Simulation summary

CrF6Ni in R-3 by r²SCAN => atomic volume 11.4 Å3/atom
AsBe2P3Si2 in C2 by sX-LDA => atomic volume 16.6 Å3/atom
Au8Fe3 in C2/m, ferromagnetic by r²SCAN+rVV10 => atomic volume 16.1 Å3/atom
InV2 in Cmcm by r²SCAN => atomic volume 15.8 Å3/atom